Calculated properties

r2SCAN gives Hf3Zr3IrAl2 (space group P-62m) an orientationally averaged coefficient of linear thermal expansion αL at 300 K from fully quasiharmonic r²SCAN calculations of 8.4 ×10⁻⁶ K⁻¹ and a magnitude of negative relative to positive mode contributions to the thermal expansion coefficient at 300 K (r2SCAN) of 0.0 %.

HSE06 predicts that KAuMoO4 (space group C2/c) has a calculated minimum direct energy gap of 3.77 eV.

r2SCAN gives Heusler InHfAu₂ a formation energy of -0.45 eV per atom.

r2SCAN gives triclinic LiBeAlF₆ (lithium beryllium aluminum fluoride) (space group P1, triclinic) an optical permittivity ε_opt of 1.75, a wavenumber of the lowest optical phonon at the Γ point of 79 cm⁻¹ and a highest zone-centre vibrational frequency including the LO shift of 1045 cm⁻¹.

HSE06 predicts that trigonal GeAsTe (space group P3m1, trigonal) has a calculated band gap of 0.00 eV.

isotropic Eliashberg theory in PBEsol predicts that rhombohedral YTaC₂ (yttrium tantalum carbide) (space group R3̄m, rhombohedral) has a superconducting transition temperature from isotropic Eliashberg theory of 0.0 K.

r2SCAN predicts that monoclinic Tl₂CdThSe₄ (thallium cadmium thorium selenide) (space group P2/m, monoclinic) has an optical permittivity ε_opt of 8.23, a wavenumber of the lowest optical phonon at the Γ point of 22 cm⁻¹ and a frequency of the highest phonon mode of 195 cm⁻¹.

HSE06 gives cubic AcAlO₃ (actinium aluminum oxide) (space group Pm3̄m, cubic) a V/N of 11.4 Å^3/atom.

r2SCAN gives skutterudite iridium triarsenide a magnetic moment of 0.00 μ_B/atom.

r2SCAN, from the optical spectrum gives trigonal KPt₆B₄ (potassium platinum boride) (space group P3̄m1, trigonal) a Drude plasma frequency of 4.03 eV.

r2SCAN gives tetragonal Zr₂N (zirconium nitride) (space group P4₂/mnm, tetragonal) a crystal density of 6.75 g/cm3, an energy above the convex hull of competing phases of -35 meV per atom and a DOS at EF of 0.43 per eV per atom.

DD-r2SCANH with spin-orbit coupling gives rhombohedral lead hafnium oxide (space group R3m, rhombohedral) a DD-r2SCANH minimum direct gap minus fundamental gap of 0.00 eV.